First-principles data

Within r2SCAN, wurtz-stannite Ag2CdGeS4 is found to have an energy separation ΔE to the next valence band of 0.01 eV.
Within r2SCAN+rVV10, β-oxalic acid (C2H2O4) is found to have a CBM effective mass of 3.10 m0.
Within r2SCAN, intermetallic Hf2MoCr3 [R-3m, #166] is found to have a heat of formation of 0.04 eV per atom.
zirconium titanium carbide (ZrTi5C3) [C2/m, #12] was studied in r2SCAN, where its ρλ along the worst axis equals 20.3 ×10⁻¹⁶ Ω m².